First-principles data

## ZrIrCu (space group Cmcm), (100) face, 4.2 Å thick
HSE03 results
electronic density of states near the Fermi level (within about 0.2 eV): 0.531 states/eV per atom